Simulation summary

At the rev-vdW-DF2 level, GaGeS3 in P-31m, No. 162 (remark: without LO-TO splitting) shows a top optical phonon of 378 cm⁻¹. At the GGA-PBEsol level, ZrB2C in R-3m, No. 166 (remark: without LO-TO splitting) shows a top optical phonon of 1392 cm⁻¹. According to GGA-PBEsol, TiCoPtAl in I-4m2, No. 119 (remark: without LO-TO splitting) has a top optical phonon of 363 cm⁻¹. According to PET-MAD-S 1.6 (machine-learned potential), ordered Cs2Rb0.5K0.5Sb in P-6m2, No. 187 (remark: without LO-TO splitting) has a top optical phonon of 104 cm⁻¹. At the MACE-MPA-0 (machine-learned potential) level, Sn2CoNi9 in P4/mmm, No. 123 (remark: without LO-TO splitting) shows a top optical phonon of 251 cm⁻¹. According to GGA-PBEsol, Ni2AgCuIn8 in P422, No. 89 (remark: without LO-TO splitting) has a top optical phonon of 200 cm⁻¹. According to MACE-MPA-0 (machine-learned potential), LaRh2P in Cmmm, No. 65 (remark: without LO-TO splitting) has a top optical phonon of 413 cm⁻¹. At the PET-OMat-S (machine-learned potential) level, Lu9Al3O2 in P-3m1, No. 164 (remark: without LO-TO splitting) shows a top optical phonon of 362 cm⁻¹. According to SOGGA11, ordered In0.75Ga0.25As0.75Sb0.25 in Amm2, No. 38 (remark: without LO-TO splitting) has a top optical phonon of 257 cm⁻¹. At the PET-OMat-S (machine-learned potential) level, HfTaW2Si4 in Pmmm, No. 47 (remark: without LO-TO splitting) shows a top optical phonon of 398 cm⁻¹. At the PET-MAD-S 1.6 (machine-learned potential) level, Sn3Zn2CdSe3Te3 in P31m, No. 157 (remark: without LO-TO splitting) shows a top optical phonon of 194 cm⁻¹. According to HSE, HfTiNbPb in P4mm, No. 99 (remark: without LO-TO splitting) has a top optical phonon of 257 cm⁻¹.